Computed values

- fluorinated α-Al$_2$O$_3$ (0001) surface with an F coverage of 15.3 nm⁻², reaction Al* + 3 F* + 3 H(Me2amd)(g) → Al vacancy + Al(Me2amd)3(g) + 3 HF(g) (Me2amd = N,N'-dimethylacetamidinate) at a top Al atom (originally bonded to 3 O and 3 F), periodic surface cell, 1.37 nm² in area: RPBE//r2SCAN+rVV10 (remark: r2SCAN+rVV10 missed its lab check on which materials etch) overall reaction energy per atom removed 4.00 eV